We ran r2SCAN+rVV10 on melt-quenched amorphous Ge-Se-Ga (33 at.% Se and 29 at.% Ga, balance Ge) (remark: a learned potential made the glass) and found that its harmonic heat capacity (100 K) is 0.221 J/(g K), its harmonic heat capacity (150 K) is 0.272 J/(g K), its harmonic heat capacity (200 K) is 0.297 J/(g K), its harmonic heat capacity (250 K) is 0.311 J/(g K), its harmonic heat capacity (300 K) is 0.318 J/(g K) and its harmonic heat capacity (400 K) is 0.327 J/(g K).
When melt-quenched amorphous ITZO (In:Zn:Sn = 61:28:11) is calculated with r2SCAN+rVV10 (remark: a learned potential made the glass), the harmonic heat capacity (100 K) is 0.178 J/(g K), the harmonic heat capacity (150 K) is 0.256 J/(g K), the harmonic heat capacity (200 K) is 0.315 J/(g K), the harmonic heat capacity (250 K) is 0.357 J/(g K), the harmonic heat capacity (300 K) is 0.387 J/(g K) and the harmonic heat capacity (400 K) is 0.424 J/(g K).
When melt-quenched amorphous B-N-C (29 at.% N and 28 at.% C, balance B, ρ = 3.231 g/cm³) is calculated with r2SCAN+rVV10 (remark: a learned potential made the glass; the glass is under strong stress), the harmonic heat capacity (100 K) is 0.0690 J/(g K), the harmonic heat capacity (150 K) is 0.198 J/(g K), the harmonic heat capacity (200 K) is 0.371 J/(g K), the harmonic heat capacity (250 K) is 0.561 J/(g K), the harmonic heat capacity (300 K) is 0.747 J/(g K) and the harmonic heat capacity (400 K) is 1.07 J/(g K).
We ran r2SCAN+rVV10 on melt-quenched amorphous silicon barium niobium oxide (Ba/(Si+Ba+Nb) = 0.29, Nb/(Si+Ba+Nb) = 0.23) (remark: a learned potential made the glass) and found that its harmonic heat capacity (100 K) is 0.211 J/(g K), its harmonic heat capacity (150 K) is 0.300 J/(g K), its harmonic heat capacity (200 K) is 0.368 J/(g K), its harmonic heat capacity (250 K) is 0.423 J/(g K), its harmonic heat capacity (300 K) is 0.467 J/(g K) and its harmonic heat capacity (400 K) is 0.530 J/(g K).
We ran DFT-r2SCAN on a-Co-Fe-P-Nb (30 at.% Fe, 22 at.% P and 11 at.% Nb, balance Co) (remark: a learned potential made the glass) and found that its harmonic heat capacity (100 K) is 0.232 J/(g K), its harmonic heat capacity (150 K) is 0.316 J/(g K), its harmonic heat capacity (200 K) is 0.362 J/(g K), its harmonic heat capacity (250 K) is 0.389 J/(g K), its harmonic heat capacity (300 K) is 0.405 J/(g K) and its harmonic heat capacity (400 K) is 0.423 J/(g K).
We ran r2SCAN+rVV10 on melt-quenched amorphous Se-Ge-As-Si (28 at.% Ge, 10 at.% As and 10 at.% Si, balance Se) (remark: a learned potential made the glass) and found that its harmonic heat capacity (100 K) is 0.225 J/(g K), its harmonic heat capacity (150 K) is 0.274 J/(g K), its harmonic heat capacity (200 K) is 0.300 J/(g K), its harmonic heat capacity (250 K) is 0.315 J/(g K), its harmonic heat capacity (300 K) is 0.324 J/(g K) and its harmonic heat capacity (400 K) is 0.334 J/(g K).
When amorphous Sn79Si13Zn8 oxide is calculated with r2SCAN+rVV10 (remark: a learned potential made the glass), the harmonic heat capacity (100 K) is 0.165 J/(g K), the harmonic heat capacity (150 K) is 0.247 J/(g K), the harmonic heat capacity (200 K) is 0.312 J/(g K), the harmonic heat capacity (250 K) is 0.362 J/(g K), the harmonic heat capacity (300 K) is 0.400 J/(g K) and the harmonic heat capacity (400 K) is 0.450 J/(g K).
We ran r2SCAN+rVV10 on melt-quenched amorphous SiC0.613 (ρ = 2.430 g/cm³) (remark: a learned potential made the glass) and found that its harmonic heat capacity (500 K) is 0.957 J/(g K) and its harmonic heat capacity (600 K) is 1.00 J/(g K).
When melt-quenched amorphous titanium niobium silicon lanthanum oxide (Nb/(Ti+Nb+Si+La) = 0.2, Si/(Ti+Nb+Si+La) = 0.06, La/(Ti+Nb+Si+La) = 0.05) is calculated with r2SCAN+rVV10 (remark: a learned potential made the glass), the harmonic heat capacity (100 K) is 0.223 J/(g K), the harmonic heat capacity (150 K) is 0.353 J/(g K), the harmonic heat capacity (200 K) is 0.457 J/(g K), the harmonic heat capacity (250 K) is 0.535 J/(g K), the harmonic heat capacity (300 K) is 0.594 J/(g K) and the harmonic heat capacity (400 K) is 0.671 J/(g K).
When melt-quenched amorphous Se-As-Ge-In (29 at.% As, 10 at.% Ge and 9 at.% In, balance Se) is calculated with r2SCAN+rVV10 (remark: a learned potential made the glass), the harmonic heat capacity (100 K) is 0.216 J/(g K), the harmonic heat capacity (150 K) is 0.258 J/(g K), the harmonic heat capacity (200 K) is 0.278 J/(g K), the harmonic heat capacity (250 K) is 0.288 J/(g K), the harmonic heat capacity (300 K) is 0.295 J/(g K) and the harmonic heat capacity (400 K) is 0.301 J/(g K).
When a-Fe-B (29 at.% B, balance Fe) is calculated with DFT-r2SCAN (remark: a learned potential made the glass), the harmonic heat capacity (500 K) is 0.540 J/(g K) and the harmonic heat capacity (600 K) is 0.552 J/(g K).
We ran r2SCAN+rVV10 on melt-quenched amorphous zirconium tantalum oxide (Zr0.76Ta0.24O2.12) (remark: a learned potential made the glass) and found that its harmonic heat capacity (100 K) is 0.157 J/(g K), its harmonic heat capacity (150 K) is 0.244 J/(g K), its harmonic heat capacity (200 K) is 0.311 J/(g K), its harmonic heat capacity (250 K) is 0.361 J/(g K), its harmonic heat capacity (300 K) is 0.398 J/(g K) and its harmonic heat capacity (400 K) is 0.445 J/(g K).
We ran r2SCAN+rVV10 on melt-quenched amorphous Se-As-S-Ga (22 at.% As, 22 at.% S and 20 at.% Ga, balance Se) (remark: a learned potential made the glass) and found that its harmonic heat capacity (100 K) is 0.238 J/(g K), its harmonic heat capacity (150 K) is 0.295 J/(g K), its harmonic heat capacity (200 K) is 0.325 J/(g K), its harmonic heat capacity (250 K) is 0.342 J/(g K), its harmonic heat capacity (300 K) is 0.352 J/(g K) and its harmonic heat capacity (400 K) is 0.363 J/(g K).
We ran r2SCAN+rVV10 on melt-quenched amorphous Ge-doped SiO2 (8 cation % Ge) (remark: a learned potential made the glass; the cells have voids) and found that its harmonic heat capacity (100 K) is 0.248 J/(g K), its harmonic heat capacity (150 K) is 0.391 J/(g K), its harmonic heat capacity (200 K) is 0.512 J/(g K), its harmonic heat capacity (250 K) is 0.614 J/(g K), its harmonic heat capacity (300 K) is 0.700 J/(g K) and its harmonic heat capacity (400 K) is 0.832 J/(g K).
When melt-quenched amorphous SiC4.556 (ρ = 2.931 g/cm³) is calculated with r2SCAN+rVV10 (remark: a learned potential made the glass), the harmonic heat capacity (500 K) is 1.13 J/(g K) and the harmonic heat capacity (600 K) is 1.25 J/(g K).
When melt-quenched amorphous AlSiON (35.1 at.% Al, 8.8 at.% Si, 28.1 at.% O and 28.1 at.% N) is calculated with r2SCAN+rVV10 (remark: a learned potential made the glass), the harmonic heat capacity (100 K) is 0.200 J/(g K), the harmonic heat capacity (150 K) is 0.368 J/(g K), the harmonic heat capacity (200 K) is 0.521 J/(g K), the harmonic heat capacity (250 K) is 0.651 J/(g K), the harmonic heat capacity (300 K) is 0.756 J/(g K) and the harmonic heat capacity (400 K) is 0.905 J/(g K).